Computed values

Task: estimate the DFT-r2SCAN result for the (112) surface of Ti4Zn3Ga (Pmmm).
Answer: workfunction 4.40 eV

Task: estimate the DFT-r2SCAN result for Sc2SbO (001) (Pmmn).
Answer: workfunction 3.25 eV

Q: What does r²SCAN+rVV10 give for InGe6Se8 (0001) (R-3)?
A: The workfunction is 5.52 eV.

Q: What does DFT-r2SCAN give for InDy2Ge2 (210) (P4/mbm)?
A: The workfunction is 3.96 eV.

Q: What does DFT-r2SCAN give for Mn2TbSi2 (116) (I4/mmm)?
A: The workfunction is 4.04 eV.

Task: estimate the DFT-r2SCAN result for the (110) surface of Ni2HfGa (Fm-3m) (no spin).
Answer: workfunction 4.12 eV

Q: What does DFT-r2SCAN give for In2Eu2Ca2N (100) (I41/amd)?
A: The workfunction is 3.05 eV.

Q: What does DFT-r2SCAN give for IrHf2N2 (001) (I4/mmm)?
A: The workfunction is 2.15 eV.

Task: estimate the DFT-r2SCAN result for Ni2MnMg3 (111) (Fd-3m).
Answer: workfunction 3.35 eV

Q: What does DFT-r2SCAN give for NiMg2Sc2 (105) (I4/mmm) (spin polarization neglected)?
A: The workfunction is 3.58 eV.

Q: What does DFT-r2SCAN give for Zr2S3 (10-1) (C2/m)?
A: The workfunction is 4.01 eV.

Task: estimate the DFT-r2SCAN result for PrSi (211) (Pnma).
Answer: workfunction 3.05 eV

Task: estimate the DFT-r2SCAN result for Co2Fe2Ge (01-18) (R-3m).
Answer: workfunction 4.40 eV

Task: estimate the DFT-r2SCAN result for Ni2TmGe2 (103) (I4/mmm) (spin polarization neglected).
Answer: workfunction 4.32 eV

Task: estimate the r²SCAN+rVV10 result for the (103) surface of ThCr2Si2-type SrPd2Sb2 (I4/mmm).
Answer: workfunction 3.93 eV

Q: What does DFT-r2SCAN give for L12 Al3Ti (111) (Pm-3m)?
A: The workfunction is 4.42 eV.

Task: estimate the DFT-r2SCAN result for Zn3Dy5 (310) (I4/mcm).
Answer: workfunction 3.18 eV

Task: estimate the DFT-r2SCAN result for NbTi2Si (110) (P42/n).
Answer: workfunction 3.60 eV

Task: estimate the r²SCAN+rVV10 result for Tc2MoTi (331) (Fm-3m).
Answer: workfunction 4.27 eV

Q: What does DFT-PBEsol give for PdBa2Ge3 (010) (Fmmm)?
A: The workfunction is 1.42 eV.

Task: estimate the DFT-r2SCAN result for the (211) surface of B2 PdCu (Pm-3m).
Answer: workfunction 4.77 eV

Task: estimate the DFT-r2SCAN result for Al8NiHo2 (112) (P4/mmm) (spin polarization neglected).
Answer: workfunction 4.04 eV

Task: estimate the DFT-r2SCAN result for ReW3Ta6 (10-2) (P21/m).
Answer: workfunction 4.83 eV

Task: estimate the RPBE result for the (114) surface of TaPd12Sn3 (P4/mmm).
Answer: workfunction 4.63 eV

Task: estimate the DFT-r2SCAN result for Co2TaB2 (31-1) (C2/m).
Answer: workfunction 4.79 eV

Q: What does DFT-r2SCAN give for Ir3Fe (112) (I4/mmm)?
A: The workfunction is 5.23 eV.

Q: What does DFT-r2SCAN give for Sc3GeN (100) (P4/mbm)?
A: The workfunction is 2.81 eV.

Task: estimate the DFT-r2SCAN result for FeMnB (103) (Fmmm).
Answer: workfunction 4.43 eV

Task: estimate the DFT-r2SCAN result for SnPb3Zr5 (11-22) (P63/mcm).
Answer: workfunction 4.04 eV

Q: What does r²SCAN+rVV10 give for Pt4KGe2 (211) (P42/mnm)?
A: The workfunction is 3.50 eV.

Q: What does DFT-r2SCAN give for W2Zr (111) (Fd-3m)?
A: The workfunction is 3.00 eV.

Q: What does DFT-r2SCAN give for the (11-20) surface of MnCo3Ge2 (P-3m1)?
A: The workfunction is 4.59 eV.